[r²SCAN with spin–orbit coupling] hexagonal ZnTe (zinc telluride) in P6_3mc, p-type carriers: Seebeck coefficient at 300 K (doping 1e+18 per cm³) = 448 μV/K, Seebeck coefficient at 300 K (doping 1e+19 per cm³) = 257 μV/K, Seebeck coefficient at 300 K (doping 1e+20 per cm³) = 94 μV/K, Seebeck coefficient at 300 K (doping 1e+21 per cm³) = 25 μV/K